MnInO3 (indium manganite) in P6_3/mmc, #194 was studied in r²SCAN (remark: the magnetic order is undecided), where its magnetic moment equals 0.0 Bohr magnetons per atom.
Within r²SCAN+U, CuF4Li in I4/mcm, #140 is found to have a magnetic moment of 0.0 Bohr magnetons per atom.
SbScZr2 in I-4, #82 was studied in r²SCAN (remark: the magnetic order is undecided), where its magnetic moment equals 0.1 Bohr magnetons per atom.
Within HSE06, Cd2ZnSe3 in Imm2 is found to have a magnetic moment of 0.0 Bohr magnetons per atom.
Ag7FeCr8Zr8S32 in Fmm2 was studied in r²SCAN (remark: the magnetic order is undecided), where its magnetic moment equals 0.0 Bohr magnetons per atom.
AgGaTe3Zn in Cm, #8 was studied in r²SCAN, where its magnetic moment equals 0.0 Bohr magnetons per atom.
Within PBEsol, Nb7Ti in I4/mmm, #139 is found to have a magnetic moment of 0.0 Bohr magnetons per atom.
Br6GdRb3 in C2/c, #15 was studied in r²SCAN (remark: the magnetic order is undecided), where its magnetic moment equals 0.7 Bohr magnetons per atom.
Within r²SCAN, AsO3Y in R3m, #160 is found to have a magnetic moment of 0.0 Bohr magnetons per atom.
Ni2NbIn in Fm-3m was studied in r²SCAN, where its magnetic moment equals 0.0 Bohr magnetons per atom.
CaCu5 in P6/mmm, #191 was studied in r²SCAN, where its magnetic moment equals 0.0 Bohr magnetons per atom.
Within r²SCAN, LiSm2IrO6 in P21/c (remark: 4f moments left out) is found to have a magnetic moment of 0.0 Bohr magnetons per atom.
hcp magnesium in P6_3/mmc, #194 was studied in r²SCAN, where its magnetic moment equals 0.0 Bohr magnetons per atom.
Within r²SCAN0, BaO4Sr in C2/m, #12 is found to have a magnetic moment of 0.0 Bohr magnetons per atom.
Within r²SCAN+rVV10, InO4Ru in P2_1/c, #14 is found to have a magnetic moment of 0.0 Bohr magnetons per atom.
Ca2SnO4 (calcium orthostannate) in Fd-3m, #227 was studied in HSE06, where its magnetic moment equals 0.0 Bohr magnetons per atom.
SbSc3Te2 in R-3m, #166 was studied in PBEsol, where its magnetic moment equals 0.0 Bohr magnetons per atom.
As26Ga27N in P1, #1 was studied in r²SCAN, where its magnetic moment equals 0.0 Bohr magnetons per atom.
CsF5Pd2 in Imma, #74 was studied in r²SCAN, where its magnetic moment equals 0.0 Bohr magnetons per atom.
MgN2Nb in I4_1/amd, #141 was studied in r²SCAN, where its magnetic moment equals 0.0 Bohr magnetons per atom.
CaMn2O8Sr3 in P4mm, #99 was studied in r²SCAN, where its magnetic moment equals 0.0 Bohr magnetons per atom.
B11 TiAu in P4/nmm was studied in r²SCAN, where its magnetic moment equals 0.0 Bohr magnetons per atom.
OTi3Zn2 in P4_132, #213 was studied in r²SCAN+rVV10 (remark: the magnetic order is undecided), where its magnetic moment equals 0.2 Bohr magnetons per atom.
Within r²SCAN, Dy5Hg2Sn in I4/mcm, #140 (remark: 4f moments left out) is found to have a magnetic moment of 0.0 Bohr magnetons per atom.
calcite LuBO3 in R-3c was studied in HSE06, where its magnetic moment equals 0.0 Bohr magnetons per atom.
monoclinic Cu2GeS3 in Cc was studied in r²SCAN+rVV10, where its magnetic moment equals 0.0 Bohr magnetons per atom.
Within r²SCAN+U, double perovskite IrLa2NiO6 is found to have a magnetic moment of 0.1 Bohr magnetons per atom.
CaO6TeTi in P312, #149 was studied in HSEsol, where its magnetic moment equals 0.0 Bohr magnetons per atom.
Within r²SCAN, Fe8Hf3Mn in P3m1, #156 is found to have a magnetic moment of 1.6 Bohr magnetons per atom.
AsInSe3 in Cmc2_1, #36 was studied in r²SCAN+rVV10, where its magnetic moment equals 0.0 Bohr magnetons per atom.
Within HSE06, Ge4SSe3 in Pm, #6 is found to have a magnetic moment of 0.0 Bohr magnetons per atom.
In31NbP32 in P-43m, #215 was studied in r²SCAN (remark: the magnetic order is undecided), where its magnetic moment equals 0.0 Bohr magnetons per atom.